{"formula": "Ti3N2", "sg": "R-3c", "xc": "r²SCAN", "mean Bader charge (Ti) [e]": 1.29, "mean Bader charge (N) [e]": -1.93}
{"formula": "Ca2Mg3In5", "sg": "Ibam", "xc": "r²SCAN", "mean Bader charge (Ca) [e]": 1.38, "mean Bader charge (Mg) [e]": 1.34, "mean Bader charge (In) [e]": -1.36}
{"formula": "Pt9FeSc2", "sg": "P4/mmm", "xc": "r²SCAN", "mean Bader charge (Sc) [e]": 1.72, "mean Bader charge (Fe) [e]": 1.06, "mean Bader charge (Pt) [e]": -0.50}
{"formula": "Al4ZnY5", "sg": "P4/mmm", "xc": "r²SCAN", "mean Bader charge (Y) [e]": 1.37, "mean Bader charge (Zn) [e]": -1.35, "mean Bader charge (Al) [e]": -1.37}
{"formula": "Al6PtDy2Si4", "sg": "R-3m", "xc": "r²SCAN", "mean Bader charge (Dy) [e]": 1.55, "mean Bader charge (Pt) [e]": -4.43, "mean Bader charge (Al) [e]": 1.90, "mean Bader charge (Si) [e]": -2.52}
{"formula": "TiCu2S3", "sg": "Cmc21", "xc": "r²SCAN", "mean Bader charge (Cu) [e]": 0.59, "mean Bader charge (Ti) [e]": 1.75, "mean Bader charge (S) [e]": -0.98}
{"formula": "C12H23PSe", "sg": "P-1", "xc": "r2SCAN+rVV10", "mean Bader charge (C) [e]": -0.14, "mean Bader charge (H) [e]": 0.01, "mean Bader charge (P) [e]": 2.01, "mean Bader charge (Se) [e]": -0.58}
{"formula": "Pa2ZnAl3", "sg": "P63/mmc", "xc": "r²SCAN", "mean Bader charge (Pa) [e]": 0.62, "mean Bader charge (Zn) [e]": -0.97, "mean Bader charge (Al) [e]": -0.09}
{"formula": "Ag3Ca2", "sg": "Cmce", "xc": "r²SCAN", "mean Bader charge (Ca) [e]": 1.36, "mean Bader charge (Ag) [e]": -0.91}
{"formula": "RuNb", "sg": "P4/mmm", "xc": "r²SCAN", "mean Bader charge (Nb) [e]": 1.13, "mean Bader charge (Ru) [e]": -1.13}
{"formula": "Au5Ag6", "sg": "C2/m", "xc": "r²SCAN", "mean Bader charge (Ag) [e]": 0.18, "mean Bader charge (Au) [e]": -0.21}
{"formula": "Au3Bi", "sg": "P63/mmc", "xc": "r²SCAN", "mean Bader charge (Au) [e]": -0.26, "mean Bader charge (Bi) [e]": 0.77}
{"formula": "VHSe", "sg": "P21/m", "xc": "r2SCAN+rVV10", "mean Bader charge (V) [e]": 1.20, "mean Bader charge (H) [e]": -0.55, "mean Bader charge (Se) [e]": -0.65}
{"formula": "YNi5Zn7", "sg": "Imm2", "xc": "r²SCAN", "mean Bader charge (Y) [e]": 1.71, "mean Bader charge (Ni) [e]": -0.40, "mean Bader charge (Zn) [e]": 0.04}
{"formula": "Fr2NaAlH6", "sg": "Fm-3m", "xc": "r²SCAN", "mean Bader charge (Fr) [e]": 0.76, "mean Bader charge (Na) [e]": 0.86, "mean Bader charge (Al) [e]": 2.31, "mean Bader charge (H) [e]": -0.78}
{"formula": "Ta6TlCs2Cl18", "sg": "R-3", "xc": "r2SCAN+rVV10", "mean Bader charge (Cs) [e]": 0.88, "mean Bader charge (Tl) [e]": 0.77, "mean Bader charge (Ta) [e]": 1.50, "mean Bader charge (Cl) [e]": -0.64}